Computed values

Calculations on Sn substituting for Al (site 2 of 4) in Mo3Al8 [C2/m] (1 in 24) with HSE yield a density of states within about 0.4 eV of the Fermi energy of 0.129 states/eV per atom. With GAM, we obtain for a neutral Ge-on-Mg antisite in Ge2In3Mg3Ni [P31m] (supercell of 27 atoms) a density of states within about 0.4 eV of the Fermi energy of 0.365 states/eV per atom. With r²SCAN, we obtain for ordered LiHf0.5Ti0.5RhPb [P-4m2] a median photon energy of the optical transitions of 2.868 eV and an energy relative to the composition-weighted average of LiHfRhPb and LiTiRhPb in their F-43m forms of 1.753 meV/atom. Calculations on a Zn-on-Sn substitution in BiPd9Sn2 [P4/mmm] (1 of 4 replaced) with r2SCAN+SOC (remark: doubtful: it includes the strain energy of another functional's geometry) yield an energy of substitution of 0.38 eV. Calculations on Cu2PbSn3 [Pn-3m] with GGA-PBEsol yield a bulk modulus K of 71 GPa. With r²SCAN, we obtain for the (100) face of FSSm [P4/nmm] (3.9 Å thick) a surface energy per unit area of 0.44 J/m^2. With HSEsol, we obtain for Hf6Ni2CO [C2/m] a density of states within about 0.4 eV of the Fermi energy of 0.358 states/eV per atom. With r2SCAN+SOC, we obtain for a W-on-Mo substitution (next to 4 Mo and 12 Ru) in Mo3Ru7Ti3 [R3m] (1 of 12 replaced) a density of states within about 0.4 eV of the Fermi energy of 1.123 states/eV per atom. Calculations on Al5Ru6Ti [Cmmm] with GGA-PBEsol yield a minimum optical phonon frequency ω_min at the Γ point (imaginary modes negative) of 113.9 cm^-1. With r²SCAN, we obtain for a Br-on-Se substitution (site 3 of 5) in ordered HfSnS1.5Se2.5 [P3m1] (1 of 15 replaced) (remark: doubtful: it includes the strain energy of another functional's geometry) an energy of substitution of 0.12 eV. With GGA-PBEsol, we obtain for a neutral vacant Al site in AlY2Zn [Fm-3m] (supercell of 32 atoms) a density of states within about 0.4 eV of the Fermi energy of 0.774 states/eV per atom. With r2SCAN+SOC, we obtain for a neutral vacant Ru site in a sheet of RuS (Ru-rich environment, 36 atoms per supercell) a ΔEf of 0.79 eV. Calculations on a P-on-Se substitution (site 5 of 5) in ordered Hf0.75Zr0.25Se1.25Te0.75 [Cm] (P doping level: 20%) with rev-vdW-DF2 yield a calculated highest occupied to lowest unoccupied eigenvalue gap of 0.000 eV. Calculations on a neutral vacant Ag site (site 2 of 3) in Ag6Al6Ca [C2/m] (26-atom host supercell, chemical potentials taken from the elemental phases) with GGA-PBEsol yield a ΔEf of 1.05 eV. With GGA-PBEsol, we obtain for PtSiY2 [Amm2] a V/N of 21.6 Å³/atom. Calculations on the (100) face of AgCu2Ni [I4/mmm] (9.3 Å thick) with r²SCAN yield an average nearest-neighbor distance of 2.538 Å, a film thickness measured between the outermost atomic centers of 7.814 Å and a min. internuclear distance of 2.494 Å. With HSE, we obtain for Co2InPbSn2 [Cmmm] a density of states within about 0.4 eV of the Fermi energy of 0.392 states/eV per atom. With GGA-PBEsol, we obtain for BrCaI2K [P2_1/m] (remark: without LO-TO splitting) an ω_max(Γ) of 223 cm^-1. Calculations on SbSe3Te4Y8 [R-3m] with GGA-PBEsol yield a density of states within about 0.4 eV of the Fermi energy of 0.441 states/eV per atom. With r2SCAN+rVV10+SOC, we obtain for ordered Cu2ZnSiTe0.5Se3.5 [P1] (distant pair) (remark: doubtful: it includes the strain energy of another functional's geometry) a pair interaction energy (negative = attractive) of -0.035 eV. With rev-vdW-DF2, we obtain for Bi2SSeTe [P2_1/m] (remark: doubtful: the gap is so narrow that the bands may be inverted) a me* of 0.13 m_0. With PBEsol+U, we obtain for a neutral O vacancy in MnB2GeO6 [R-3] (40-atom cell) a net spin magnetic moment per cell of 20 μB and a highest spin moment of any atom of 4.662 μB. Calculations on an atomically thin sheet of ordered GaTe0.5S0.5 [P6_3mc] (1-layer) with SCAN+rVV10 yield a calculated smallest valence-to-conduction band gap at the same k-point of 1.235 eV. Calculations on a Cu-on-Pd substitution (site 2 of 5) in MnPd11 [Immm] (1 of 33 replaced) with GGA-PBEsol (remark: not the ground state) yield an energy of substitution of -0.14 eV. Calculations on CaRhAsF [P4/nmm] with PET-MAD-S 1.6 (machine-learned potential) yield an elastic constant C44 of 39.71 GPa, a νH of 0.275, a polycrystalline P-wave velocity of 4.751 km/s, a speed of sound (shear waves, polycrystal) of 2.649 km/s and a θD^el of 344.7 K. With GGA-PBEsol, we obtain for the (110) surface of Ti2Pd2InBi [I-42d] (4.4 Å film) a work function of 4.14 eV. Calculations on Al4Fe5W [P4/mmm] with EAM (force field) (remark: doubtful: it relaxed to a cell whose proportions differ from the given one's by over 8%) yield a V/N of 13.6 Å³/atom. Calculations on Li substituting for Zr in Zr2Si [I4/mcm] (1 in 16) with optB88-vdW yield a density of states within about 0.4 eV of the Fermi energy of 0.708 states/eV per atom. Calculations on the (11-20) face of O3SiZn [R3m] (11.0 Å thick) with sX-LDA yield a calculated smallest valence-to-conduction band gap at the same k-point of 4.707 eV. With PET-OMat-S (machine-learned potential), we obtain for MoZn3 [Pm-3m] a V/N of 14.5 Å³/atom. With GGA-PBEsol, we obtain for IrPt2Rh [F222] a speed of sound (shear waves, polycrystal) of 2.685 km/s and a θD^el of 367.4 K. Calculations on the (10-10) face of BP2Ti6 [P-62m] (22.6 Å thick) with BLYP (remark: doubtful: it includes the strain energy of another functional's geometry) yield a surface energy per unit area of 1.84 J/m^2.